Within HISS+SOC, a (001) film of Sc3Ga2N5 (about 8 Å thick ({110} on the underlying cubic axes), with As for the outermost N) is found to have a calculated E_gap of 0.00 eV.